W3Mo2Si10 (Fmmm) was studied in r2SCAN meta-GGA, where its lattice constant a equals 4.540 Å, its b equals 7.810 Å, its unit cell dimension c equals 22.69 Å, its theoretical density equals 8.455 g/cc, its nearest-neighbor distance averaged over all atoms equals 2.586 Å and its smallest first-neighbour distance of silicon equals 2.573 Å.